Computed values

EAM (force field) predicts that CoNiCu2 (space group P3m1) has a volume of 11.5 Å³/atom.